DFT results

Q: What does GGA-PBEsol give for rhombohedral cadmium lead tantalum oxide CdPb3Ta4O14 in R-3m, rhombohedral?
A: The cell volume per atom is 13.6 Å³ per atom.